Calculated properties

interstitial H in non-crystalline Ga-Zn oxide of metal ratio Ga:Zn = 2:1, charge +1, as a hydroxyl whose O is bonded to Ga at 1.89 Å, Zn at 2.10 Å, with the next O 1.57 Å from H | DFT (r2SCAN) (remark: a learned potential made the glass; this method's wavenumbers just missed their lab check) | ν_O-H (harmonic) 2987 1/cm | r(O–H) 1.000 Å | Bader charge on H 0.62 e
AlN, H-C pair (H(i)–C(N)), charge -1, spin 1/2, about Cs symmetry, nucleus: Al with 1 H at 1.80 Å, 3 N at 1.92 Å and 1 C at 1.96 Å, 1.8 Å from the atom with the most spin | DD-PBE0 on HSE06 geometries (remark: this charge is never the stable one) | ²⁷Al nuclear quadrupole coupling constant (NQCC) -3.35 MHz | local spin population from Voronoi analysis 0.021 electrons
orthorhombic ordered Hf0.5Zr0.5O2 (space group Cmmm), H-on-O substitution, on the 4g site with 1 Hf + 2 Zr neighbours at a mean 2.10 Å | DFT (r2SCAN) (remark: this charge state isn't settled) | Bader charge of the H atom in charge state -2 -0.75 e
amorphous InGaZnO4 (a-InGaZnO4), Ga atom (bonded to 4 O; 3.45 Å from the defect) at interstitial H (charge -1; as a hydroxyl; nearest metals Zn at 2.4 Å, Ga at 2.4 Å, Zn at 2.7 Å, In at 3.1 Å and In at 3.3 Å) | DFT (r2SCAN) (remark: such values missed their lab check; a learned potential made the glass; metals trap two of the electrons, and in HSE06 such forms are almost never as stable as charge +1; includes a lasting rearrangement of the glass) | gallium-71 quadrupolar coupling C_Q -17.9 MHz | electric-field-gradient (EFG) asymmetry η 0.85
diamond (C), Mg at a substitutional site, charge -2, no free-carrier scattering, 1e20 defects/cm³, 300 K, relaxation-time approximation | HSE06 (partly with r²SCAN force constants) + T-matrix and Boltzmann transport (remark: the same calculation in r2SCAN missed its lab check on dopants that give free carriers; from a small supercell, whose images affect the defect strongly) | ν at 50% cumulative κ_L 5.1 THz | phonon mean-free-path threshold below which 50% of heat conduction occurs 2500 nm
reaction Ir(EtCp)(cod)* → Ir(cyclo[CCH2CH2CHCHCH2CH2CH])(EtCp)* + H* on Ir(111) precovered with 1.2 (EtCp) per nm², 1.61 nm² cell, cod: 1,5-cyclooctadiene | harmonic transition-state theory on r²SCAN+rVV10//rev-vdW-DF2 (remark: the same calculation in rev-vdW-DF2 missed its lab check on clean surfaces' barriers; may be too fast, as any rise to the separated fragments isn't counted) | log10 of the forward rate constant in s⁻¹ at 200 °C 7.5 | log10 of the forward rate constant in s⁻¹ at 300 °C 8.4 | log10 of the forward rate constant in s⁻¹ at 400 °C 9.1
H2O2/monoclinic HfO2(-111) adsorption system, bare surface, coverage 0.76 per nm², reacted: split into O2H (on Hf) and H (on O), 1 O-H bond opened | RPBE-D3//r²SCAN+rVV10 (remark: other products may be lower) | reactive adsorption energy E_ads vs. gas-phase adsorbate (more negative = stronger binding) -1.59 eV
substitutional Mn at a lattice site 2.3 Å below the stepped Mo(321) surface | r²SCAN+rVV10 on rescaled rev-vdW-DF2 geometries (remark: the same calculation in rev-vdW-DF2 missed its lab check on pure metals) | ΔE_subst with atomic Mn(g) as source and Mo(s) as sink -3.01 eV
amorphous In-Zn oxide (In:Zn = 1:3), 54 Zn atoms, defect-free, quenched sample 1 | LAK on r²SCAN geometries (remark: such values missed their lab check; a learned potential made the glass) | average magnitude of the ⁶⁷Zn quadrupole coupling constant C_Q over all Zn atoms 21.2 MHz | mean absolute ⁶⁷Zn quadrupolar coupling constant C_Q over the 48 sites coordinated by 4 O atoms 21.3 MHz | mean absolute ⁶⁷Zn quadrupolar coupling constant C_Q over the 5 sites coordinated by 5 O atoms 13.7 MHz
AlCl3 adsorbed on the clean TaC(100) surface, coverage 0.78 per nm², intact | r²SCAN+rVV10 | adsorption-induced deformation energy of the surface 0.36 eV | deformation energy of the adsorbate 1.06 eV | E_int between the deformed adsorbate and surface -4.40 eV | dispersion component of the adsorption energy from the nonlocal correlation functional -0.52 eV | ZPE change on adsorption 0.03 eV | largest harmonic wavenumber of the adsorbed species 695 1/cm
O vacancy that has trapped two H in amorphous In–Zn oxide of composition In:Zn = 5:1 | HSE06 (relaxed in HSE06) (remark: a learned potential made the glass; not checked against measurements) | SD over sites of the vacancy-filling reaction energy per H atom, H2 gas as source, charge +2 before and 0 after filling, E_F = E_CBM 0.25 eV | SD over sites of the vacancy-filling reaction energy per H atom, H2 gas as source, charge 0 before and 0 after filling, E_F = E_CBM 0.54 eV
decomposition SiFI* → SiI* + F* over Ni-terminated δ-Ni2Si(100), indexed with b < a < c | RPBE//rev-vdW-DF2 (remark: an adsorbate has partly split) | E_TS − E_IS, with the adsorbed reactant as initial state 1.36 eV
monoclinic (P21/c) ZrO2 with Ge on 12.5% of the cation sites, with the dopants filling adjacent cation planes in turn, normal to the polar phase's a axis, stress-free, Zr28Ge4O64 cell | r²SCAN+rVV10 (remark: not checked against measurements) | pseudocubic short-axis length 5.106 Å | intermediate pseudo-cubic cell parameter 5.125 Å | longest edge of the pseudocubic cell 5.328 Å
substitutional Ag on the W site in amorphous WN, mean over sites | PBEsol on r²SCAN geometries (remark: not checked against measurements; a learned potential made the glass; some hops differ from the host atom's; only 2 sites gave a value; sites were chosen for an easy hop of the host's atom) | ΔE_a vs W self-diffusion, vacancy hop (barrier difference − binding) -1.10 eV
NiSi2 (space group Fm-3m), free-standing 0.86 nm diameter [100] nanowire, 24 atoms per repeat, as Ni8Si16, 300 K, current along the wire | PBEsol on rescaled r²SCAN geometries (remark: not checked against measurements; run without spin, though it may be magnetic) | ballistic conductance 5.46 G₀ | area-normalized ballistic conductance 0.728 ×10¹⁵ S/m² | per-area ballistic conductance ratio (G/A)/(G/A)_bulk 1.32 | (σ/τ)/(σ/τ)_bulk at equal constant τ 0.679
amorphous InGaZnO_x (In/Ga/Zn molar ratio 5/1/6), O atom (bonded to 1 In and 3 Zn; 2.56 Å from the defect) at interstitial H (charge -1; as H on metal; nearest metals In at 1.9 Å, Zn at 1.9 Å, Zn at 3.0 Å, In at 3.1 Å and In at 3.3 Å) | DFT (r2SCAN) (remark: such values missed their lab check; a learned potential made the glass; usually not the lowest form at this charge) | C_Q(¹⁷O) -1.53 MHz | electric-field-gradient (EFG) asymmetry η 0.28